Computed values

Crystal; System; Method; AMSET peak σS² along the most favorable axis divided by σS² along the least favorable axis at equal p-type doping and 300 K; Peak p-type ZT at 300 K with an assumed lattice thermal conductivity; Valence-band deformation potential [eV]; High-frequency dielectric constant used as input to AMSET; Relative permittivity εr (static, AMSET input); Effective polar-mode energy Epo [meV]
NaCl-type BaO; temperature: 300, carriers: holes, doping: 19; r2SCAN; 1.0; 0.55; 2.9; 3.9; 59.6; 50